Computed values

Formula, Space group, Functional, Result
AuS2O6F2, P-1, r2SCAN+rVV10, elastic tensor component C24 -7.1 GPa; elastic tensor component C25 -3.2 GPa; elastic tensor component C26 1.6 GPa; elastic tensor component C34 1.9 GPa; elastic tensor component C35 -0.1 GPa; elastic tensor component C36 4.0 GPa
Sr2Pd6BP, R-3m, r²SCAN, elastic tensor component C11 147 GPa; elastic tensor component C12 80.5 GPa; elastic tensor component C13 102 GPa; elastic tensor component C33 147 GPa; elastic tensor component C44 39.4 GPa; elastic tensor component C14 -13.7 GPa
RbCrI3, #15, r2SCAN+U+rVV10, elastic tensor component C44 0.5 GPa; elastic tensor component C55 7.0 GPa; elastic tensor component C66 8.1 GPa; elastic tensor component C15 -3.3 GPa; elastic tensor component C25 0.4 GPa; elastic tensor component C35 3.6 GPa
YCu2F6, #12, r²SCAN, elastic tensor component C11 72.5 GPa; elastic tensor component C12 26.0 GPa; elastic tensor component C13 58.7 GPa; elastic tensor component C22 158 GPa; elastic tensor component C23 55.7 GPa; elastic tensor component C33 122 GPa
MgPd4Al3, #123, r²SCAN, elastic tensor component C11 246 GPa; elastic tensor component C12 78.3 GPa; elastic tensor component C13 132 GPa; elastic tensor component C33 180 GPa; elastic tensor component C44 83.0 GPa; elastic tensor component C66 30.3 GPa
C14H18N12NiO8, #2, r2SCAN+rVV10, elastic tensor component C44 11.7 GPa; elastic tensor component C55 5.8 GPa; elastic tensor component C66 14.1 GPa; elastic tensor component C14 -1.5 GPa; elastic tensor component C15 -1.2 GPa; elastic tensor component C16 -7.3 GPa
Ba5PtAs2O, #36, r2SCAN+rVV10, elastic tensor component C11 74.4 GPa; elastic tensor component C12 30.0 GPa; elastic tensor component C13 33.5 GPa; elastic tensor component C22 43.6 GPa; elastic tensor component C23 20.0 GPa; elastic tensor component C33 36.7 GPa
Fe5Ir7, #65, r²SCAN, elastic tensor component C11 477 GPa; elastic tensor component C12 112 GPa; elastic tensor component C13 196 GPa; elastic tensor component C22 489 GPa; elastic tensor component C23 194 GPa; elastic tensor component C33 397 GPa
NH4La(C2O4)(SO4)·H2O, #14, r2SCAN+rVV10, elastic tensor component C11 96.5 GPa; elastic tensor component C12 42.5 GPa; elastic tensor component C13 36.8 GPa; elastic tensor component C22 48.5 GPa; elastic tensor component C23 36.0 GPa; elastic tensor component C33 48.9 GPa
V4W, #166, r²SCAN, elastic tensor component C11 278 GPa; elastic tensor component C12 158 GPa; elastic tensor component C13 150 GPa; elastic tensor component C33 216 GPa; elastic tensor component C44 68.8 GPa; elastic tensor component C14 18.8 GPa
AgCrTeF2, #123, r²SCAN, elastic tensor component C11 226 GPa; elastic tensor component C12 82.2 GPa; elastic tensor component C13 17.4 GPa; elastic tensor component C33 80.7 GPa; elastic tensor component C44 15.2 GPa; elastic tensor component C66 52.6 GPa
Ni4RuGa5, #123, r²SCAN, elastic tensor component C11 230 GPa; elastic tensor component C12 160 GPa; elastic tensor component C13 158 GPa; elastic tensor component C33 246 GPa; elastic tensor component C44 95.4 GPa; elastic tensor component C66 102 GPa